Calculated properties

DFT-PBEsol predicts that Mn at the Σ3 CSL twist boundary on the (110) plane of bcc Mo (solute in place of Mo, solute density per area 1.19 nm⁻²) (remark: the functionals differ on the solute's moment) has a magnetic moment at the Mn solute site of 2.34 μB.